With r²SCAN, we obtain for Ti₃ZrSi₂Ge₂ [No. 6] an E_f of -0.73 eV per atom.
With PBE, we obtain for ZnMg₃O₄ [No. 187] a computed lowest direct band-gap energy E_dir of 2.661 eV.
Calculations on Cu₃Pt [No. 12] (biaxial ε_∥ = -2.25%, (100) plane) with PBEsol+SOC yield an electronic DOS in a window of about ±0.2 eV centered on the Fermi energy of 0.407 states/eV per atom and a Fermi-surface average of v_F of 5.764 10⁵ m/s.
Calculations on Pb2TiTaO6 [P4/mmm] with r²SCAN yield an E_f of -2.45 eV per atom.
Experimentally, Al2O3 (sapphire, R-3c) has a band gap of 9.0 eV (300 K). With PBE, we obtain for Al₂O₃ [No. 43] a computed lowest direct band-gap energy E_dir of 4.333 eV.
With PBE, we obtain for Mo₇Ta [No. 12] a computed band gap of 0.00 eV.
Calculations on AlTi₃HfN₃ [No. 164] (ε_[0001] = +0.5%, uniaxial) with LDA yield a mean atomic volume of 11.4 Å³ per atom.
With MACE-MPA-0 (machine-learned potential), we obtain for MgZnO2 [R-3m] a mean atomic volume of 9.9 Å³ per atom.